DFT results

At the HSE level, ruthenium at the copper position in NbIrCu4 (space group F-43m) (1 out of 16) (remark: doubtful: it includes the strain energy of another functional's geometry) shows a substitution energy of 1.24 eV. At the HSE level, Cl substituting for S in a sheet of Ta2S (1 in 8) shows a substitution energy of 0.76 eV. According to GGA-PBEsol, ruthenium at the platinum position (site 3 of 4) in TiPt4Pd3Si8 (space group Pm) (1 out of 8) has a substitution energy of 0.13 eV. At the GGA-PBEsol level, bromine at the selenium position in pyrite-type MgSe2 (space group Pa-3) (1 out of 16) shows a substitution energy of 0.02 eV. At the r2SCAN+D3(BJ) level, Se substituting for Br in ScIBr (space group P21/m) (1 in 8) shows a substitution energy of -0.46 eV. According to optB86b-vdW, lanthanum at the barium position in Ba2Zn6Sn3 (space group P31m) (1 out of 6) (remark: doubtful: it includes the strain energy of another functional's geometry) has a substitution energy of -0.21 eV. At the r2SCAN+rVV10 level, magnesium at the barium position in Ba2LaTaO6 (space group R-3) (1 out of 6) shows a substitution energy of 2.27 eV. According to LDA, iron at the silver position in Ag2CdGeS4 (space group Pmn21) (1 out of 8) (remark: doubtful: it includes the strain energy of another functional's geometry) has a substitution energy of 0.61 eV. According to BEEF-vdW, antimony at the phosphorus position in Rh4SiP (space group R-3m) (1 out of 4) has a substitution energy of 1.86 eV. At the PET-OMAD-S (machine-learned potential) level, tin at the zirconium position in ZrTi2TaN4 (space group P2/m) (1 out of 4) shows a substitution energy of 6.07 eV. At the r2SCAN+D4+SOC level, gallium at the cadmium position (site 4 of 4) in Cd4HgSeTe4 (space group P1) (1 out of 12) shows a substitution energy of 1.09 eV. At the MS-B86bl level, indium at the antimony position in Zr6PtSb2 (space group P31m) (1 out of 12) (remark: doubtful: it includes the strain energy of another functional's geometry) shows a substitution energy of 1.45 eV. According to r2SCAN+SOC, F substituting for C in rock-salt ZrC (space group Fm-3m) (1 in 16) has a substitution energy of -3.71 eV. According to HSE, N substituting for O (next to 1 P) in H2MnPO5 (space group C2/c) (1 in 20) (remark: not the ground state) has a substitution energy of 5.43 eV. At the SG4 level, Pt substituting for Cu in Cu2GeTe3 (space group Cm) (1 in 10) (remark: doubtful: it includes the strain energy of another functional's geometry) shows a substitution energy of 0.29 eV. According to PET-OMat-S (machine-learned potential), selenium at the nitrogen position in Hf6N2O (space group P-31m) (1 out of 6) has a substitution energy of 3.61 eV. At the vdW-DF2 level, Bi substituting for S (next to 3 Pt) in Sn2PtS2Se4 (space group P3m1) (1 in 8) shows a substitution energy of 0.20 eV. According to GGA-PBEsol, magnesium at the copper position (site 1 of 2) in Cu2InAlO4 (space group Pmma) (1 out of 8) has a substitution energy of -1.22 eV. According to r²SCAN, platinum at the indium position in zincblende indium arsenide (space group F-43m) (1 out of 16) has a substitution energy of 1.83 eV. According to r²SCAN, aluminum at the platinum position in A15 Mo3Pt (1 out of 8) has a substitution energy of -0.63 eV. According to HSE, indium at the lead position in LaPdPb (space group P31m) (1 out of 9) (remark: doubtful: it includes the strain energy of another functional's geometry) has a substitution energy of -0.13 eV. At the r2SCAN+rVV10 level, niobium at the platinum position in Sr3CuPtO6 (space group C2/c) (1 out of 4) (remark: not the ground state; doubtful: it includes the strain energy of another functional's geometry) shows a substitution energy of -6.74 eV. At the r²SCAN level, chlorine at the selenium position in Ag2HgGeS2Se2 (space group Fmm2) (1 out of 8) (remark: doubtful) shows a substitution energy of -0.04 eV. At the PET-OMat-S (machine-learned potential) level, iron at the molybdenum position in Ti3MoRuCo (space group P4mm) (1 out of 4) shows a substitution energy of -0.52 eV.